Calculated properties

rev-vdW-DF2//r²SCAN+rVV10 run on hydroxylated α-cristobalite SiO2(101) with 4.9 single silanols per nm², reaction O-SiMe3* + SiH(NMe2)3 → O-SiH(NMe2)2* + SiMe3(NMe2) (inhibitor's displacement; following O-H* + SiMe3(NMe2) → O-SiMe3* + HNMe2; the grafted Si is bonded to one O of the surface), 1.63 nm² cell (remark: not checked against measurements) finished: adsorption energy of the reactant before it reacts (negative values mean binding) = -0.91 eV, reaction energy with both reactants and products at infinite separation = 0.03 eV, reaction energy ΔE, separated reactants → separated products, at the most favorable site found = -0.20 eV, energy change from separated reactants to products still adsorbed on the surface = -0.44 eV, desorption energy of the volatile product = 0.48 eV
RPBE//r²SCAN+rVV10 run on otherwise H-covered Si(001)-2×1, reaction SbCl3(g) → SbCl2* + Cl* (dissociative adsorption) at the two atoms of one dimer (bare Si and bare Si), 2.36 nm² cell (remark: not checked against measurements) finished: adsorption energy of the reactant before it reacts (negative values mean binding) = 0.36 eV, reaction energy relative to the separated reactants = -1.75 eV
RPBE//r²SCAN+rVV10 run on H-terminated Si(110) except at the reaction site, reaction Ge2H6(g) → GeH3* + GeH3* (dissociative adsorption; GeH3 goes to the Si atom and GeH3 to the Ge atom) at two bonded surface atoms (bare Si and bare Ge), 1.25 nm² cell (remark: not checked against measurements) finished: adsorption energy of the reactant before it reacts (negative values mean binding) = 0.18 eV, energy of reaction from isolated reactants to product, at the best site identified = -1.11 eV